DFT results

At the HSE level, CdCl₂·H₂O (space group C2/m) shows a calculated E_g of 1.64 eV.
At the HSE level, Al₂O₃ (space group Imma) shows a calculated E_g of 6.57 eV. Experimentally, Al2O3 (sapphire, R-3c) has a band gap of 9.0 eV.
At the r2SCANh level, KNaLa₂Ag(BO₃)₃ (space group Ima2) shows a calculated E_g of 3.70 eV.
At the HSE level, MnV₂O₃ (space group C2/m) shows a calculated E_g of 2.76 eV.
At the r²SCAN level, VW (space group Imma) shows a calculated E_g of 0.00 eV.
According to r²SCAN, Cr₂C (space group Pnnm) has a calculated E_g of 0.00 eV.
According to HSE, Ta3V3MoSe14 (space group R3) has a calculated E_g of 0.63 eV.
At the HSE level, HfZrO₄ (space group P2₁) shows a calculated E_g of 5.71 eV.